crystal & space group & case & theory & result \\
\hline
ThCo$_{2}$Si$_{2}$ (103) surface & I4/mmm & - & r2SCAN & r2SCAN molecular adsorption energy of CH$_{4}$ -0.17 eV \\
YPtGe2 & Immm & (105) surface & r2SCAN & r2SCAN molecular adsorption energy of CH$_{4}$ -0.18 eV \\
ThRuIn (101) surface & Pnma & - & r2SCAN & r2SCAN molecular adsorption energy of CH$_{4}$ -0.09 eV; final-state energy for CH$_{4}$ dissociation onto adjacent sites (r2SCAN) 0.42 eV \\
La$_{2}$Rh$_{2}$In (201) surface & P4/mbm & - & r2SCAN & r2SCAN molecular adsorption energy of CH$_{4}$ -0.16 eV \\
Rh8Cu3Sn6 & R-3 & (0001) surface & r2SCAN & r2SCAN molecular adsorption energy of CH$_{4}$ -0.15 eV \\
NdIrGe$_{2}$ (001) surface & Immm & - & r2SCAN & r2SCAN molecular adsorption energy of CH$_{4}$ -0.20 eV \\
LaLuAg$_{2}$Pb$_{2}$ (0001) surface & P3m1 & - & r2SCAN & r2SCAN molecular adsorption energy of CH$_{4}$ -0.18 eV \\
Y$_{3}$Rh$_{2}$Cu$_{2}$Zn$_{4}$ (001) surface & Immm & - & r2SCAN & r2SCAN molecular adsorption energy of CH$_{4}$ -0.10 eV \\
ThMgAg$_{2}$Pb$_{2}$ (011) surface & Pmn2$_{1}$ & - & r2SCAN & r2SCAN molecular adsorption energy of CH$_{4}$ -0.23 eV \\
ThHfN$_{2}$ (10$\bar{1}$4) surface & R$\bar{3}$m & - & r2SCAN & r2SCAN molecular adsorption energy of CH$_{4}$ -0.14 eV; final-state energy for CH$_{4}$ dissociation onto adjacent sites (r2SCAN) 0.16 eV \\
Rh$_{14}$Cu$_{6}$Sn$_{9}$ (001) surface & C2/m & - & r2SCAN & r2SCAN molecular adsorption energy of CH$_{4}$ -0.17 eV \\
LaCuSn (10$\bar{1}$2) surface & P6$_{3}$/mmc & - & r2SCAN & r2SCAN molecular adsorption energy of CH$_{4}$ -0.23 eV; final-state energy for CH$_{4}$ dissociation onto adjacent sites (r2SCAN) -0.31 eV \\